Computed values

coincidence interface of Rh(111) with β-Si3N4(0001), lattices matched 25:3 by surface cells, in-plane rotation 30°, Si3N4 lattice strained to fit by 2% and 2% by RPBE (remark: not checked against measurements; an idealized interface) → work of cleavage in Rh, interfacial layer retained at the interface 3.11 J/m2